First-principles data

Crystal & Theory & ΔE vs. initial structure [eV] \\
\hline
Si: the Si(001) surface with 2 C and 1 O added, structure bc565f & PBEsol & -2.48 \\